First-principles data

Q: What does r²SCAN give for MgZnTe2 (space group P-4m2) (+2.4% uniaxial strain along [001])?
A: The mean ε_trans is -0.872 %.

Task: estimate the r²SCAN result for the Mn-Ir compound MnIr2 (space group Cmmm, #65) (+3.6% uniaxial deformation along [010]) (remark: doubtful: two programs disagree under PBEsol).
Answer: mean ε_trans -0.982 %

Task: estimate the r²SCAN result for chalcopyrite-type CuPN2 (+2.4% uniaxial deformation along [001]).
Answer: mean ε_trans -0.896 %

Task: estimate the r²SCAN result for Rh2In3 (space group P-3m1) (-1.6% uniaxial strain along [0001]).
Answer: mean ε_trans 0.456 %

Q: What does GGA-PBEsol give for the Mg-La-Y compound MgLa3Y2 (space group P4/mmm, #123) (+1.5% uniaxial deformation along [110])?
A: The mean ε_trans is -0.483 %.

Task: estimate the r²SCAN result for Mg3BN3 (space group P4/mmm) (+2% uniaxial strain along [001]).
Answer: mean ε_trans -0.323 %

Q: What does r²SCAN give for Ni3Ge (nickel germanide) (space group P63/mmc, #194) (-2.4% uniaxial deformation along [1-100])?
A: The mean ε_trans is 0.772 %.

Q: What does r²SCAN give for Sn2Ge3SiN8 (space group R3m) (-0.75% uniaxial strain along [0001])?
A: The mean ε_trans is 0.138 %.

Q: What does r²SCAN give for InGaAl2N4 (indium gallium aluminum nitride) (space group R-3m, #166) (-2% uniaxial deformation along [0001])?
A: The mean ε_trans is 0.302 %.

Task: estimate the HSE06 result for BaCaAs2 (space group P-6m2) (-1% uniaxial strain along [1-100]).
Answer: mean ε_trans 0.273 %

Q: What does r²SCAN give for Mn2Fe2Ni (space group I4mm) (+1% uniaxial strain along [001])?
A: The mean ε_trans is -0.628 %.

Task: estimate the r²SCAN result for GaSnSb (gallium tin antimonide) (space group P-3m1, #164) (+3% uniaxial deformation along [1-100]).
Answer: mean ε_trans -0.673 %

Q: What does r²SCAN+D3(BJ) give for Sn2PtS3Se3 (space group P3m1) (-2.4% uniaxial strain along [0001])?
A: The mean ε_trans is 0.245 %.

Task: estimate the GGA-PBEsol result for nickel(II) oxide (space group R-3m, #166) (-3% uniaxial deformation along [1-100]).
Answer: mean ε_trans 1.147 %

Q: What does r²SCAN give for α-quartz GeO2 (space group P3121) (-1.6% uniaxial strain along [1-100])?
A: The mean ε_trans is 0.365 %.

Task: estimate the r²SCAN result for In3Ga2P2Sb3 (space group R3m, #160) (+0.5% uniaxial deformation along [0001]).
Answer: mean ε_trans -0.116 %

Q: What does r²SCAN give for moncheite (platinum ditelluride) (-0.5% uniaxial deformation along [11-20])?
A: The mean ε_trans is 0.253 %.

Q: What does r²SCAN give for MgZnO2 (space group P-4m2) (+2% uniaxial strain along [001])?
A: The mean ε_trans is -0.824 %.

Task: estimate the r²SCAN result for Sc6O (scandium oxide) (space group P-31m, #162) (-1.5% uniaxial deformation along [0001]).
Answer: mean ε_trans 0.307 %

Q: What does HSE06 give for CdSnZn2Te4 (cadmium tin zinc telluride) (space group I-4, #82) (-1.5% uniaxial deformation along [001])?
A: The mean ε_trans is 0.581 %.

Task: estimate the HSE06 result for CsScS2 (cesium scandium sulfide) (space group P63/mmc, #194) (-4.5% uniaxial deformation along [1-100]).
Answer: mean ε_trans 1.099 %

Task: estimate the r²SCAN result for Cu2HgSnS4 (copper mercury tin sulfide) (space group I-42m, #121) (+1% uniaxial deformation along [110]).
Answer: mean ε_trans -0.326 %

Q: What does r²SCAN give for ZrPd2O6 (zirconium palladium oxide) (space group P-31m, #162) (-0.5% uniaxial deformation along [1-100])?
A: The mean ε_trans is 0.196 %.

Q: What does r²SCAN give for the Ni-Cu compound NiCu2 (space group P-3m1, #164) (+0.75% uniaxial deformation along [11-20])?
A: The mean ε_trans is -0.228 %.

Q: What does r²SCAN give for CaLa2Ga3 (space group P4/mmm) (-2.4% uniaxial strain along [001])?
A: The mean ε_trans is 0.930 %.

Task: estimate the r²SCAN result for the Sc-Zr-Zn-Hg compound Sc8Zr2ZnHg (space group I4/mmm, #139) (+2% uniaxial deformation along [110]).
Answer: mean ε_trans -0.564 %

Q: What does r²SCAN give for SnSi5 (space group I-4m2) (+2.4% uniaxial strain along [110])?
A: The mean ε_trans is -0.638 %.

Q: What does GGA-PBEsol give for the Hf-Mn-Fe compound Hf2Mn3Fe (space group R-3m, #166) (-1% uniaxial deformation along [0001])?
A: The mean ε_trans is 0.347 %.

Task: estimate the HSE06 result for Cd5Se3Te2 (space group R3m, #160) (+0.75% uniaxial deformation along [0001]).
Answer: mean ε_trans -0.217 %

Q: What does r²SCAN give for hcp Ru (space group P63/mmc) (-1% uniaxial strain along [1-100])?
A: The mean ε_trans is 0.235 %.

Task: estimate the r²SCAN+D3(BJ) result for CdI2-type silicon disulfide (+2.25% uniaxial deformation along [11-20]).
Answer: mean ε_trans -0.393 %

Task: estimate the HSE06+D3 result for Bi4As2Se3 (space group P-3m1, #164) (-3% uniaxial deformation along [1-100]).
Answer: mean ε_trans 0.935 %